First-principles data

Within r2SCAN, S5SnTb2 (space group Pbam) is found to have a hole Fröhlich coupling constant of 1.2 and a dimensionless Fröhlich coupling strength for conduction electrons of 0.64.